Computed values

formula	symmetry	case	theory	remark	maximum zone-center phonon frequency (no LO-TO splitting) [cm-1]
hexagonal Ni-Sn compound NiSn	P6₃/mmc	uniaxial strain ε = +1.5% along [0001]	HSE06	without LO-TO splitting	251